Calculated properties

We ran PET-MAD-S 1.6+D3(BJ) (machine-learned potential) on ordered Sb₂S₁.₅Se₁.₅ in P2₁/m (+1% biaxial strain parallel to (001), zero out-of-plane strain) and found that its strain energy per atom is 1.278 meV per atom and its direction-averaged in-plane stress σ_ip (positive for tension) is 0.756 GPa.
We ran MACE-MPA-0 (machine-learned potential) on layered Li₂MnO₃ (ε = +1.5% along [100], all other strain components zero) (remark: not the ground state) and found that its strain energy per atom is 1.675 meV per atom and its longitudinal stress in uniaxial tension (+) or compression (−) is 4.062 GPa.
When Al₃PAs₂ in P3m1 (+1% biaxial strain parallel to (0001)) is calculated with SevenNet-l3i5 (machine-learned potential), the strain energy per atom is 2.116 meV per atom and the direction-averaged in-plane stress σ_ip (positive for tension) is 1.485 GPa.
When InGa₄PSb₄ in R3m (+1% biaxial strain parallel to (10-10)) is calculated with PET-OMat-S (machine-learned potential), the strain energy per atom is 1.576 meV per atom and the direction-averaged in-plane stress σ_ip (positive for tension) is 0.865 GPa.